{"formula": "Mo3Si", "sg": "Pm-3n", "case": "Cl hopping between interstitial positions, under 1 bar of Cl2, as if the solution stayed dilute and no compound formed", "xc": "RPBE + harmonic transition-state theory on rescaled r2SCAN geometries and vibrations", "remark": "not checked against measurements; one hop wasn't confirmed by a DFT saddle, so a barrier may be higher", "base-10 logarithm of the permeability in atoms per meter per second at 100 °C": -87.7, "base-10 logarithm of the permeability in atoms per meter per second at 400 °C": -41.0, "base-10 logarithm of the permeability in atoms per meter per second at 800 °C": -19.3}
{"formula": "Si3N4 (amorphous, surface NH2: 4.3 nm⁻², surface NH: 4.3 nm⁻²)", "case": "band of the symmetric N-H stretch of NH2 bonded to Si (2 modes per cell) at the reacting site before the step N-H* + HfCl4 → N-HfCl3* + HCl, 1.2 nm² cell", "xc": "DFT (PBEsol)", "remark": "not checked against measurements; one small patch, and a learned potential made the glass", "infrared intensity I_⊥ (per cell, field perpendicular to the surface plane) [km/mol]": 5.5}
{"formula": "amorphous oxide of In and Ga in the atomic ratio 3:1", "case": "O atom (bonded to 4 In; 2.96 Å from the defect) at an O vacancy (charge +2; the missing O was bonded to 3 In; nearest metals In at 2.5 Å, In at 2.6 Å, In at 2.9 Å, Ga at 3.1 Å and In at 3.2 Å)", "xc": "HSE06 on r2SCAN geometries", "remark": "such values missed their lab check; a learned potential made the glass; includes a lasting rearrangement of the glass", "C_Q (e²qQ/h) of ¹⁷O [MHz]": -3.79}
{"formula": "a layer of atomic O on the Pt(111) surface", "case": "4.2 O atoms/nm²", "xc": "r2SCAN+rVV10 on rescaled rev-vdW-DF2 geometries", "remark": "the same calculation in rev-vdW-DF2 missed its lab check on pure metals", "average adsorption energy per O atom relative to H2O(g) − H2(g), negative if exothermic [eV]": 1.21}